r2SCAN+SOC gives ordered Zn0.9375Cd0.0625S0.625Te0.375 in Cm (dopants close together) (remark: doubtful: it includes the strain energy of another functional's geometry) a defect–defect interaction energy (negative if attractive) of -0.015 eV. r2SCAN+D3(BJ)-ATM+SOC predicts that La2Nb25C27 in R-3m (far pair) (remark: doubtful: it includes the strain energy of another functional's geometry) has a defect–defect interaction energy (negative if attractive) of -0.314 eV. HSE03 predicts that Ta7PbW8 in C2/m (dopants close together) (remark: doubtful: it includes the strain energy of another functional's geometry) has a defect–defect interaction energy (negative if attractive) of -0.196 eV. HSE06 gives La3Pd3Ag3Al5Ga in P2 (far pair) (remark: doubtful: it includes the strain energy of another functional's geometry) a defect–defect interaction energy (negative if attractive) of -0.013 eV. optPBE-vdW gives Ca2Mg25Sc18Ru9 in Cmmm (middle pair) (remark: doubtful: it includes the strain energy of another functional's geometry) a defect–defect interaction energy (negative if attractive) of -0.129 eV. rev-vdW-DF2 gives Ge23Se in P1 (close pair) (remark: doubtful: it includes the strain energy of another functional's geometry) a defect–defect interaction energy (negative if attractive) of -0.536 eV. rMS-RPBEl predicts that Ir6Te15Se in P-1 (far pair) (remark: doubtful: it includes the strain energy of another functional's geometry) has a defect–defect interaction energy (negative if attractive) of -0.002 eV. r²SCAN predicts that Ga13Pb2As12Sb3 in Cm (dopants close together) (remark: doubtful: it includes the strain energy of another functional's geometry) has a defect–defect interaction energy (negative if attractive) of -0.047 eV. PET-MAD-S 1.6 (machine-learned potential) predicts that Hg13Bi2Se9Te6 in Cm (intermediate defect pair) has a defect–defect interaction energy (negative if attractive) of 0.431 eV. r²SCAN gives Na10Pd5S9O in Cm (dopants close together) (remark: doubtful: the reference from which the result counts may be unsound) a defect–defect interaction energy (negative if attractive) of -0.323 eV. WC gives Li17CoO18 in R3m (far pair) (remark: doubtful: it includes the strain energy of another functional's geometry) a defect–defect interaction energy (negative if attractive) of -4.333 eV. SG4 predicts that Al2In13Ga9Se24 in P31m (intermediate defect pair) (remark: doubtful: it includes the strain energy of another functional's geometry) has a defect–defect interaction energy (negative if attractive) of 0.144 eV. AM05 gives In2B25P27 in I-4m2 (intermediate defect pair) (remark: doubtful: it includes the strain energy of another functional's geometry) a defect–defect interaction energy (negative if attractive) of -0.723 eV. HSE06 predicts that Au8CdCu5Zn2 in P-1 (intermediate defect pair) (remark: doubtful: it includes the strain energy of another functional's geometry) has a defect–defect interaction energy (negative if attractive) of -0.102 eV. HSE06 predicts that Pd7WAl16 in Fmmm (dopants close together) (remark: doubtful: it includes the strain energy of another functional's geometry) has a defect–defect interaction energy (negative if attractive) of -0.755 eV. PET-OMAD-S (machine-learned potential) gives Sn5PbSiO8 in P1 (dopants close together) (remark: doubtful: the cells may differ in a second way, such as a distortion that only some of them made, so their differences needn't come from the stated change) a defect–defect interaction energy (negative if attractive) of -0.025 eV. PBEsol predicts that ordered Hg0.25Zn0.75Se0.625S0.125Te0.25 in P1 (well-separated dopants) (remark: doubtful: the reference from which the result counts may be unsound) has a defect–defect interaction energy (negative if attractive) of -0.101 eV. HSE06 gives ordered Zr1.75Ti0.25Co in C2/m (dopants close together) (remark: doubtful: it includes the strain energy of another functional's geometry) a defect–defect interaction energy (negative if attractive) of -0.059 eV. vdW-DF-cx predicts that MoW5S3Te9 in P3 (dopants close together) (remark: doubtful: it includes the strain energy of another functional's geometry) has a defect–defect interaction energy (negative if attractive) of 0.005 eV. MS1 gives Sc9Ni3PtAu5 in Cm (close pair) (remark: doubtful: it includes the strain energy of another functional's geometry) a defect–defect interaction energy (negative if attractive) of 0.104 eV. PET-MAD-S 1.6 (machine-learned potential) predicts that CdIn5Al2Sb8 in P-4 (intermediate defect pair) has a defect–defect interaction energy (negative if attractive) of 0.170 eV. LDA predicts that ordered Ge1.5Si15.5Ga in Fmm2 (well-separated dopants) (remark: doubtful: it includes the strain energy of another functional's geometry) has a defect–defect interaction energy (negative if attractive) of 0.055 eV. r2SCAN+SOC gives La6Au3Cd2Cu10Sn9 in P2 (well-separated dopants) (remark: doubtful: it includes the strain energy of another functional's geometry) a defect–defect interaction energy (negative if attractive) of 0.074 eV. r²SCAN gives Mg2FeCu7In2 in Cmm2 (dopants close together) (remark: doubtful) a defect–defect interaction energy (negative if attractive) of -0.129 eV.